DFT results

HISS run on PtNi2Ga(100) [I-4m2, #119], 7.5 Å thin film finished: work function = 4.88 eV